Q: What does r2SCAN shifted to the HSE06 gap give for F8IRb [P4/nmm]?
A: The no(589 nm) is 1.54 and the index of refraction for c-polarized light (589 nm) is 1.50.

Q: What does r2SCAN shifted to the HSE06 gap give for alpha-potassium octahydrotriborate?
A: The refractive index n at 39° from [100] (λ = 589 nm) is 1.57, the refractive index (589 nm, 35° from c) is 1.63 and the refractive index along the b axis at 589 nm is 1.66.

Task: estimate the r2SCAN shifted to the HSE06 gap result for AlMgPm3S7 [P63].
Answer: no(589 nm) 2.56 and index of refraction for c-polarized light (589 nm) 2.55

Task: estimate the r2SCAN+rVV10 shifted to the HSE06 gap result for CuLaSe2SrTe [Cmcm].
Answer: refractive index at 589 nm for light polarized along a 2.89, refractive index along the b axis at 589 nm 2.79 and index of refraction for c-polarized light (589 nm) 2.90

Q: What does r2SCAN shifted to the HSE06 gap give for tantalum pentoxide (Ta2O5) [Cmcm]?
A: The refractive index at 589 nm for light polarized along a is 2.00, the refractive index along the b axis at 589 nm is 2.10 and the index of refraction for c-polarized light (589 nm) is 2.06.
Experimentally, Ta2O5 (phase not stated) has a refractive index of 2.24 (single crystal, at 514.5 nm) and a refractive index of 2.28 (at 400 nm).

Task: estimate the r2SCAN+U+rVV10 shifted to the HSE06 gap result for BrHMnO [P63mc].
Answer: no(589 nm) 1.94 and index of refraction for c-polarized light (589 nm) 1.97

Q: What does r2SCAN shifted to the HSE06 gap+SOC give for BiLiSr [Pnma]?
A: The refractive index at 589 nm for light polarized along a is 3.85, the refractive index along the b axis at 589 nm is 3.66 and the index of refraction for c-polarized light (589 nm) is 3.96.

Q: What does r2SCAN+rVV10 shifted to the HSE06 gap give for Cl5ORb2Re [I4mm]?
A: The no(589 nm) is 1.85 and the index of refraction for c-polarized light (589 nm) is 1.92.